First-principles data

r2SCAN gives YbGa2H2 (P-3m1) a volume per atom of 13.5 Å^3/atom.
r2SCAN gives ZrRuIn5 (P4/mmm) a R(450 nm) of 50 %, a R(550 nm) of 48 %, a R(633 nm) of 46 % and a R(650 nm) of 46 %.
r2SCAN gives the Li-Y-Os compound LiY2Os (Fm-3m, cubic) an ε_1 at 633 nm of 1.8 and an imaginary part of the relative permittivity at 633 nm of 18.
r2SCAN predicts that Tl2PtC4N4 (P2_1/c, monoclinic) has a bulk modulus B of 19 GPa.